| crystal | space group | system | method | remark | result |
|---|---|---|---|---|---|
| Zn3Al4Ga | R-3m | - | MACE-MPA-0 (machine-learned potential) | - | Voigt–Reuss–Hill shear modulus 15.91 GPa; polycrystalline Young's modulus (Hill) 44.30 GPa; stiffness matrix element C11 82.83 GPa; stiffness matrix element C12 55.52 GPa; stiffness matrix element C13 63.24 GPa; stiffness matrix element C33 86.59 GPa |
| (110)-oriented Sc3CP surface | Cmcm | 13.3 Å thick layer | r²SCAN | - | N(E) within ~0.2 eV of E_F 0.779 states/eV per atom |
| FeNi7 | I4/mmm | neutral H interstitial, 32-atom host supercell | GGA-PBEsol | - | largest displacement magnitude among host-lattice atoms 0.037 Å |
| La2Rh5B4 | Fmmm | - | LAK | doubtful: it includes the strain energy of another functional's geometry | formation enthalpy -0.7 eV per atom |
| Cu5Ge | Cmmm | (100) surface, 3.6 Å film | GGA-PBEsol | - | electron work function 4.5 eV |
| (110)-oriented MgPd5Al4 surface | P4/mmm | 6.4 Å thick layer | PET-MAD-S 1.6 (machine-learned potential) | - | surface formation energy 1.3 J/m² |
| Ca2Pd6Ga | C2/m | - | HISS | - | average volume per atom 18 Å³ per atom |
| (001)-oriented Ca2PN3 surface | Cmce | 11.2 Å thick layer | HISS | doubtful: it includes the strain energy of another functional's geometry | surface formation energy 1.3 J/m² |